Computed values

1. Ba7Al4Bi9 (Pmmn): r2SCAN+rVV10 states at Fermi level with spin-orbit coupling 0.04 per eV per atom
2. ordered HfGa0.5Al2.5 (Pbam): r²SCAN states at Fermi level with spin-orbit coupling 0.41 per eV per atom
3. HgIn3F3 (P21/m): r2SCAN+rVV10 states at Fermi level with spin-orbit coupling 0.29 per eV per atom
4. Mg4Pt2GaSi (P-6m2): r²SCAN states at Fermi level with spin-orbit coupling 0.15 per eV per atom
5. ordered Hf0.5Zr1.5BiP (P3m1): r²SCAN states at Fermi level with spin-orbit coupling 0.25 per eV per atom
6. Ti2CrIr2AuAl2 (P-4m2): r²SCAN states at Fermi level with spin-orbit coupling 0.47 per eV per atom
7. Ba3Mg2Au4Ga2 (P-3m1): r²SCAN states at Fermi level with spin-orbit coupling 0.55 per eV per atom
8. HfZrCu3 (Cmcm): r²SCAN states at Fermi level with spin-orbit coupling 0.66 per eV per atom, cohesive energy with spin-orbit coupling 4.79 eV/atom